With r2SCAN-D4//ωB97X-D3(BJ), we obtain for dissociative electron attachment to gas-phase SiHFClBr yielding SiHClBr⁻ + F (remark: not checked against measurements) a thermochemical threshold energy at 0 K of 4.15 eV.

With B2GP-PLYP-D3(BJ)//ωB97X-D3(BJ), we obtain for the gas-phase dissociative ionization e⁻ + (SiMe2OMe)2O → (CH3)2SiOSi(CH3)2OCH3⁺ (rearranged) + OCH3 + 2 e⁻ (parent molecule: 1,3-dimethoxytetramethyldisiloxane) (remark: not checked against measurements) a thermochemical threshold energy at 0 K of 9.97 eV.

With B2GP-PLYP-D3(BJ)//ωB97X-D3(BJ), we obtain for MoI2⁺ formation from gas-phase MoOI2 (e⁻ + MoOI2 → MoI2⁺ + O + 2e⁻) (remark: not checked against measurements) a thermochemical threshold energy at 0 K of 14.81 eV.

With ωB97M-V//ωB97X-D3(BJ), we obtain for the gas-phase dissociative ionization e⁻ + AuMe3(PMe3) → AuMe2(PMe3)⁺ + CH3 + 2 e⁻ (remark: not checked against measurements) a thermochemical threshold energy at 0 K of 8.30 eV.

With B2GP-PLYP-D3(BJ)//ωB97X-D3(BJ), we obtain for the gas-phase dissociative electron attachment e⁻ + SH(NEt2) → S(NEt2) + H⁻ (remark: not checked against measurements) a thermochemical threshold energy at 0 K of 2.26 eV.

With r2SCAN-D4//ωB97X-D3(BJ), we obtain for AsH2⁺ formation from gas-phase AsH3 (e⁻ + AsH3 → AsH2⁺ + H + 2e⁻) a thermochemical threshold energy at 0 K of 12.72 eV.

With B2GP-PLYP-D3(BJ)//ωB97X-D3(BJ), we obtain for the dissociation of an isolated InCl(AsH3) molecule into In(AsH3) and Cl⁻ upon capture of a free electron (remark: not checked against measurements) a thermochemical threshold energy at 0 K of 0.98 eV.

Calculations on the gas-phase ion-pair formation e⁻ + SiMe3Cl → SiMe2Cl⁺ + CH3⁻ + e⁻ with B2GP-PLYP-D3(BJ)//ωB97X-D3(BJ) (remark: not checked against measurements) yield a thermochemical threshold energy at 0 K of 10.59 eV.

With r2SCAN-D4//ωB97X-D3(BJ), we obtain for the gas-phase dissociative electron attachment e⁻ + IMe → C5H7N2⁻ (SMILES [CH2]n1[c-][n+](C)cc1) + H (parent molecule: 1,3-dimethylimidazol-2-ylidene) (remark: not checked against measurements) a thermochemical threshold energy at 0 K of 3.66 eV.

With ωB97M-V//ωB97X-D3(BJ), we obtain for FeF(CO)2⁺ formation from gas-phase FeF2(CO)2 (e⁻ + FeF2(CO)2 → FeF(CO)2⁺ + F + 2e⁻) (remark: not checked against measurements) a thermochemical threshold energy at 0 K of 12.17 eV.

Calculations on the gas-phase dissociative electron attachment e⁻ + Hf(NMe2)2(OiPr) → Hf(NMe2)(OiPr)⁻ + NMe2 with ωB97M-V//ωB97X-D3(BJ) (remark: not checked against measurements) yield a thermochemical threshold energy at 0 K of 3.61 eV.

With CCSD(T)//ωB97X-D3(BJ), we obtain for dissociative electron ionisation of isolated Nb(SH)4 (products: Nb(SH)3, SH⁺, 2 e⁻) (remark: not checked against measurements) a thermochemical threshold energy at 0 K of 13.84 eV.

Calculations on the gas-phase dissociative ionization e⁻ + Si(vinyl)Cl3 → SiCl3 + C2H3⁺ + 2 e⁻ with PBE0-D3(BJ)//ωB97X-D3(BJ) (remark: not checked against measurements) yield a thermochemical threshold energy at 0 K of 12.83 eV.

With PBE0-D3(BJ)//ωB97X-D3(BJ), we obtain for the gas-phase dissociative ionization e⁻ + nPrOH → CH3CH2CH2O + H⁺ + 2 e⁻ (parent molecule: 1-propanol) a thermochemical threshold energy at 0 K of 17.81 eV.

With ωB97M-V//ωB97X-D3(BJ), we obtain for the gas-phase dissociative electron attachment e⁻ + Zr(OiPr) → Zr⁻ + OiPr (remark: not checked against measurements; an atom's spin-orbit lowering may be too small) a thermochemical threshold energy at 0 K of 4.55 eV.

Calculations on the gas-phase dissociative electron attachment e⁻ + LaBr2(NH2) → LaBr(NH2) + Br⁻ with ωB97M-V//ωB97X-D3(BJ) (remark: not checked against measurements) yield a thermochemical threshold energy at 0 K of 1.55 eV.